Simulation summary

α-copper(II) orthovanadate (#2), Fe dopant on a Cu site (5-fold site), 1-in-6 replacement | DFT (PBEsol) (remark: doubtful: the moment doesn't fit the electron count, so bands are partly filled on this k-mesh) | density of states N(E) averaged over approximately EF ± 0.4 eV 0.322 states/eV per atom | spin polarization ratio near the Fermi energy -31.35 % | total spin magnetic moment of the cell 5.313 μB | highest spin moment of any atom 3.587 μB
TaNb5Ge4 (#83) | MS-PBEl (remark: doubtful: the average over energy may be far from the value at the Fermi level itself, and can even change the other way) | density of states N(E) averaged over approximately EF ± 0.4 eV 0.546 states/eV per atom
Lu5Si3 (#193), neutral vacant Si site, 32-atom supercell | DFT (r2SCAN) | density of states N(E) averaged over approximately EF ± 0.4 eV 0.544 states/eV per atom
Y9ZrIn6 (P1), middle pair | hybrid DFT (HSE06) | density of states N(E) averaged over approximately EF ± 0.4 eV 0.640 states/eV per atom
Zr5TiN6 (P-3m1), neutral O interstitial, 36-atom cell | r²SCAN+rVV10 | density of states N(E) averaged over approximately EF ± 0.4 eV 0.307 states/eV per atom
Nb4TaN5 (#8), O dopant on a N site (site 4 of 5), doped with 20% oxygen | optB88-vdW | density of states N(E) averaged over approximately EF ± 0.4 eV 0.326 states/eV per atom
Ti2Zr3N5 (#139), neutral Zr on the Ti site, 50-atom supercell | r²SCAN+D3(BJ)-ATM | density of states N(E) averaged over approximately EF ± 0.4 eV 0.390 states/eV per atom
SrRhGe3 (I4mm), neutral Sr vacancy, 25-atom cell | BEEF-vdW | density of states N(E) averaged over approximately EF ± 0.4 eV 0.472 states/eV per atom
In3Rh4Sc (#12) | DFT (r2SCAN) | density of states N(E) averaged over approximately EF ± 0.4 eV 0.438 states/eV per atom
NiPtY (#157) | DFT (PBEsol) | density of states N(E) averaged over approximately EF ± 0.4 eV 0.678 states/eV per atom
Cu2YCa2 (#127) | r²SCAN-L | density of states N(E) averaged over approximately EF ± 0.4 eV 0.751 states/eV per atom
AgAu4Ni (#123) | r²SCAN-L | density of states N(E) averaged over approximately EF ± 0.4 eV 0.674 states/eV per atom